DFT results

Within EAM (force field), WMo intermetallic [No. 65] (+2% (001) biaxial strain, out-of-plane dimension fixed) is found to have a strain energy E$_{s}$ of 24.78 meV/atom and an average in-plane normal stress (+ tensile, − compressive) of 11.93 GPa.
SnSi$_{3}$O$_{8}$ [No. 12] (uniaxially strained by -2% along [010]) was studied in LDA (remark: doubtful: it includes the strain energy of another functional's geometry), where its strain energy E$_{s}$ equals 2.030 meV/atom.
Within PET-OMat-S (machine-learned potential), manganese platinum nitride (Mn$_{3}$PtN) [No. 166] (+3% (10-10) biaxial strain, out-of-plane dimension fixed) is found to have a strain energy E$_{s}$ of 30.90 meV/atom and an average in-plane normal stress (+ tensile, − compressive) of 12.30 GPa.
wurtzite InAs [P63mc] (-4.5% biaxial strain in the (0001) plane, other dimensions held) was studied in GFN1-xTB (tight binding), where its strain energy E$_{s}$ equals 46.19 meV/atom and its average in-plane normal stress (+ tensile, − compressive) equals -6.429 GPa.
molybdenum diphosphide (MoP$_{2}$) [No. 12] (ε$_{biax}$ = +3% in the (001) plane) was studied in PET-OMAD-S (machine-learned potential), where its strain energy E$_{s}$ equals 24.02 meV/atom and its average in-plane normal stress (+ tensile, − compressive) equals 8.454 GPa.
Within MACE-MPA-0 (machine-learned potential), Co4HfZrSi4 [C2/m] (+1% biaxial strain in the (010) plane) is found to have a strain energy E$_{s}$ of 2.848 meV/atom and an average in-plane normal stress (+ tensile, − compressive) of 3.285 GPa.
Ga$_{4}$TeSe$_{3}$ [No. 164] ([11-20]–[0001] shear strain: +2.25%) was studied in r2SCAN+D3(BJ), where its strain energy E$_{s}$ equals 0.381 meV/atom and its σ$_{shear}$ equals 0.194 GPa.
periclase (magnesium monoxide) (uniaxially strained by +1.5% along [111]) was studied in rigid-ion Morse (force field), where its strain energy E$_{s}$ equals 1.751 meV/atom and its uniaxial normal stress (compression negative) equals 3.958 GPa.
Au$_{7}$In$_{3}$Sn$_{2}$Bi$_{3}$ intermetallic [No. 156] (-1.5% (0001) biaxial strain, out-of-plane dimension fixed) was studied in PET-MAD-S 1.6 (machine-learned potential), where its strain energy E$_{s}$ equals 5.200 meV/atom and its average in-plane normal stress (+ tensile, − compressive) equals -2.371 GPa.
tungsten(VI) chloride (WCl$_{6}$) [No. 229] (+1% (001) biaxial strain, out-of-plane dimension fixed) was studied in r2SCAN+rVV10, where its strain energy E$_{s}$ equals 0.041 meV/atom and its average in-plane normal stress (+ tensile, − compressive) equals 0.218 GPa.
Within GGA-PBEsol, SnGeSi$_{6}$O$_{16}$ [No. 5] (ε$_{biax}$ = -2% in the (010) plane) is found to have a strain energy E$_{s}$ of 1.978 meV/atom and an average in-plane normal stress (+ tensile, − compressive) of -0.846 GPa.
Within GFN1-xTB (tight binding), 4H-carborundum (+2.4% (0001) biaxial strain, out-of-plane dimension fixed) is found to have a strain energy E$_{s}$ of 20.11 meV/atom and an average in-plane normal stress (+ tensile, − compressive) of 11.29 GPa.